DFT results

At the HSE level, LaYMn₂Ru₂P₄ (space group C222, #21) shows a lowest optical phonon at the zone centre (negative if imaginary) of 113.3 cm⁻¹. At the GGA-PBEsol level, ReFe2In (space group Fm-3m) (on the lattice of MnFe2In) shows a lowest optical phonon at the zone centre (negative if imaginary) of 87.27 cm⁻¹.